Simulation summary

- a free-standing (001) film of 12 cation layers cut from polar orthorhombic (Pca21) HfO2, polar axis c, with 1 × (OH⁻ added on the positive face and H⁺ added on the negative face) per 26 Å² cell: r2SCAN+rVV10 (remark: not checked against measurements) cation interlayer distance d_1,2, counted from the positive polar face 2.419 Å, cation interlayer distance d_2,3, counted from the positive polar face 2.503 Å, cation interlayer distance d_3,4, counted from the positive polar face 2.505 Å, cation interlayer distance d_4,5, counted from the positive polar face 2.511 Å, cation interlayer distance d_5,6, counted from the positive polar face 2.511 Å, cation interlayer distance d_6,7, counted from the positive polar face 2.512 Å
- substrate-free ZrO₂ film with a thickness of 8 cation layers, cut parallel to the (011) plane of the polar Pca21 crystal, polar axis c, in-plane lattice relaxed, with areas as cut, with 1 × (OH⁻ added on the positive face and H⁺ added on the negative face) per 38 Å² cell: r2SCAN+rVV10 (remark: not checked against measurements) cation interlayer distance d_1,2, counted from the positive polar face 1.390 Å, cation interlayer distance d_2,3, counted from the positive polar face 2.008 Å, cation interlayer distance d_3,4, counted from the positive polar face 1.756 Å, cation interlayer distance d_4,5, counted from the positive polar face 1.851 Å, cation interlayer distance d_5,6, counted from the positive polar face 1.771 Å, cation interlayer distance d_6,7, counted from the positive polar face 1.891 Å
- a free-standing (010) film of 6 cation layers cut from polar orthorhombic (Pca21) Hf0.5Zr0.5O2, polar axis c, Hf and Zr in alternate planes, with 1 H2O taken up on each face per 27 Å² cell: r2SCAN+rVV10 (remark: not checked against measurements) mean interplanar spacing of cation planes 1 and 2 over both film surfaces, indexed from each surface inwards 2.305 Å, mean interplanar spacing of cation planes 2 and 3 over both film surfaces, indexed from each surface inwards 2.699 Å, mean interplanar spacing of cation planes 3 and 4 over both film surfaces, indexed from each surface inwards 2.329 Å